DFT results

β-Ga2O3 film (C2/m phase, (100) orientation, free-standing, 6 cation layers), indexed on a 12.2 × 3.0 × 5.8 Å cell, 2×1 cell, bare, doped with 1 Mg for Ga and 1 interstitial H per 35 Å² cell, dopants in the outermost cation layer by one-shot HSE06 on r2SCAN+rVV10 orbitals and geometries (remark: not checked against measurements) => solution energy (taking up rock-salt MgO and H2O and giving off β-Ga2O3) -0.482 eV per Mg
freestanding anatase (I41/amd) TiO2 (101) slab with 6 cation layers, p(2×1), clean surfaces, 1 Mg on Ti sites plus 1 O vacancy per 39 Å², dopants one cation layer below the surface by one-shot HSE06 on r2SCAN+rVV10 orbitals and geometries (remark: not checked against measurements) => solution energy (taking up rock-salt MgO and giving off rutile TiO2) 1.285 eV per Mg
freestanding Hf0.5Zr0.5O2 membrane with (101) faces and 6 cation layers, derived from the tetragonal P42/nmc polymorph, indexed on a 3.6 × 3.6 × 5.2 Å cell, Hf/Zr in alternating planes, bare, 1 Mg_Hf + 1 V_O per 45 Å² cell, dopants in the middle layers by r2SCAN on r2SCAN+rVV10 geometries (remark: not checked against measurements; includes the doped film's leaving its phase) => solution energy of magnesium for host + rock-salt MgO → Mg-doped host + monoclinic HfO2 0.080 eV per Mg, magnitude of the dopant-induced change in the vacuum potential step across the slab 0.10 eV
freestanding corundum-type Al2O3 (α phase, R-3c) nanosheet with (0001) faces and a thickness of 7 cation layers, indices on the 4.8×4.8×13.0 Å cell, (2×2) cell, no passivation, 2 Mg_Al and 1 V_O per 78 Å² supercell, dopants directly beneath the surface cation layer by r2SCAN+rVV10 (remark: not checked against measurements) => solution energy (taking up rock-salt MgO and giving off corundum) 1.539 eV per Mg, doping-induced change in the vacuum level difference (dopant-side surface minus opposite surface) -0.11 eV
freestanding HfO2 membrane with (100) faces and 6 cation layers, derived from the polar oIII polymorph (Pca2_1), polar axis: c, supercell: 1×2 (51 Å²), surfaces: bare, defects per supercell: 1 Mg_Hf + 1 V_O, dopant position: second cation layer by one-shot HSE06 on r2SCAN+rVV10 orbitals and geometries (remark: not checked against measurements) => solution energy of magnesium for host + rock-salt MgO → Mg-doped host + monoclinic HfO2 0.731 eV per Mg